rev-vdW-DF2 run on F* on Si-terminated TaSi2(10-12) pre-covered with 15.7 Si nm⁻², 1.53 nm² cell (remark: the layer has a lower arrangement that the search missed; the layer is metastable) finished: shortest bond from adsorbate F to surface Si = 1.62 Å